Calculated properties

Q: What does PBE0-D3(BJ)//ωB97X-D3(BJ) give for the gas-phase dissociative electron attachment e⁻ + Ni(MeCp)(allyl) → Ni(allyl) + MeCp⁻ (remark: not checked against measurements)?
A: The Eth (thermochemical, 0 K) is 2.13 eV.

Q: What does B2GP-PLYP-D3(BJ)//ωB97X-D3(BJ) give for the gas-phase ion-pair formation e⁻ + TaCl4(StBu) → TaCl3(StBu)⁺ + Cl⁻ + e⁻ (remark: not checked against measurements)?
A: The Eth (thermochemical, 0 K) is 6.61 eV.

Task: estimate the CCSD(T)//ωB97X-D3(BJ) result for the gas-phase dissociative ionization e⁻ + PCl2(OiPr) → PCl2⁺ + OiPr + 2 e⁻ (remark: not checked against measurements).
Answer: Eth (thermochemical, 0 K) 12.50 eV

Task: estimate the ωB97M-V//ωB97X-D3(BJ) result for the gas-phase electron-impact dissociative ionization e + TiF4(NH3) → TiF3(NH3)⁺ + F + 2e (remark: not checked against measurements).
Answer: Eth (thermochemical, 0 K) 12.61 eV

Q: What does PBE0-D3(BJ)//ωB97X-D3(BJ) give for the electron-induced cleavage of a free FeH(CO) molecule into neutral FeH, the CO⁺ fragment ion and 2 outgoing electrons (remark: not checked against measurements)?
A: The Eth (thermochemical, 0 K) is 15.57 eV.

Task: estimate the B2GP-PLYP-D3(BJ)//ωB97X-D3(BJ) result for the electron-induced dipolar dissociation of gaseous CoO2 into O⁻ and CoO⁺ (remark: not checked against measurements; a ground state's spin is unsure).
Answer: Eth (thermochemical, 0 K) 10.67 eV

Task: estimate the PBE0-D3(BJ)//ωB97X-D3(BJ) result for the gas-phase dissociative ionization e⁻ + NbO(OMe) → Nb(OMe) + O⁺ + 2 e⁻ (remark: not checked against measurements).
Answer: Eth (thermochemical, 0 K) 21.09 eV

Q: What does PBE0-D3(BJ)//ωB97X-D3(BJ) give for the gas-phase ion-pair formation e⁻ + NiCl2(NHMe2) → NiCl2⁻ + HNMe2⁺ + e⁻ (remark: not checked against measurements)?
A: The Eth (thermochemical, 0 K) is 6.63 eV.

Task: estimate the ωB97M-V//ωB97X-D3(BJ) result for electron attachment to an isolated Ga(CF3)3 molecule with dissociation into neutral Ga(CF3)2 and the CF3⁻ anion (remark: not checked against measurements).
Answer: Eth (thermochemical, 0 K) 1.15 eV

Q: What does ωB97M-V//ωB97X-D3(BJ) give for the gas-phase ion-pair formation e⁻ + tBuI → CH3CICH3⁺ + CH3⁻ + e⁻ (parent molecule: tert-butyl iodide) (remark: not checked against measurements)?
A: The Eth (thermochemical, 0 K) is 10.73 eV.

Task: estimate the r²SCAN-D4//ωB97X-D3(BJ) result for the gas-phase dissociative ionization e⁻ + Si(iBu)Cl3 → SiCl3 + iBu⁺ (rearranged) + 2 e⁻ (remark: not checked against measurements).
Answer: Eth (thermochemical, 0 K) 10.00 eV

Q: What does ωB97M-V//ωB97X-D3(BJ) give for the gas-phase dissociative ionization e⁻ + GaMe3(AsH3) → GaMe3 + AsH3⁺ + 2 e⁻ (remark: not checked against measurements)?
A: The Eth (thermochemical, 0 K) is 9.91 eV.

Q: What does r²SCAN-D4//ωB97X-D3(BJ) give for the gas-phase electron-impact dissociative ionization TeOF3 + e⁻ → F⁺ + TeOF2 + 2e⁻ (remark: not checked against measurements)?
A: The Eth (thermochemical, 0 K) is 19.60 eV.

Task: estimate the B2GP-PLYP-D3(BJ)//ωB97X-D3(BJ) result for the gas-phase dissociative electron attachment e⁻ + InMe2(dmae) → InMe2⁻ + dmae (dmae: 2-dimethylaminoethoxo) (remark: not checked against measurements).
Answer: Eth (thermochemical, 0 K) 2.99 eV

Task: estimate the r²SCAN-D4//ωB97X-D3(BJ) result for the dissociation of an isolated GaFI2 molecule into GaFI and I⁻ upon capture of a free electron (remark: not checked against measurements).
Answer: Eth (thermochemical, 0 K) -0.20 eV

Task: estimate the PBE0-D3(BJ)//ωB97X-D3(BJ) result for the gas-phase dissociative ionization e⁻ + CoH2F → CoHF⁺ + H + 2 e⁻ (remark: not checked against measurements; a ground state's spin is unsure; a species has a lower, rearranged form).
Answer: Eth (thermochemical, 0 K) 10.88 eV